DFT results

MS2 gives monoclinic Ca5BaO6 [C2/m] (remark: doubtful: it includes the strain energy of another functional's geometry) a ΔEf of -2.97 eV/atom.

MACE-MPA-0 (machine-learned potential) predicts that tetragonal Cu3Ni3Ir [I4mm] has an isotropic shear modulus μ (Hill approximation) of 68.57 GPa, a Hill-averaged Young's modulus of 183.4 GPa, a C11 of 294.8 GPa, a C12 of 113.9 GPa, a C13 of 160.1 GPa and a C33 of 232.2 GPa.

r2SCAN-L gives monoclinic RhFeSrAs2 [C2] a DOS near EF (about ±0.4 eV) of 0.500 states/eV per atom.

SevenNet-0 (machine-learned potential) predicts that monoclinic BaSiN2O8 [C2/m] has an isotropic shear modulus μ (Hill approximation) of 49.06 GPa, a Hill-averaged Young's modulus of 122.0 GPa, a Hill-averaged Poisson ratio of 0.243, a longitudinal sound velocity vl (polycrystalline) of 6.110 km s⁻¹, a vt (polycrystal) of 3.558 km s⁻¹ and a Debye temperature from elastic wave velocities of 521.0 K.

SCAN gives BaPb2 [P6/mmm] (remark: doubtful: it includes the strain energy of another functional's geometry) a ΔEf of -0.65 eV/atom.

EV93 predicts that MgPbZn2Te4 [Amm2] (on the lattice of MgCdZn2Te4) has a hole conductivity effective mass (directional harmonic mean) of 0.433 m0.

DFT (PBEsol) predicts that tetragonal RhFe2Cr [I-4m2] (remark: doubtful) has a volume of 11.9 Å3/atom.

DFT-LDA predicts that Au3Ge [I4/mcm] (at 9 GPa) has a DOS near EF (about ±0.4 eV) of 0.368 states/eV per atom.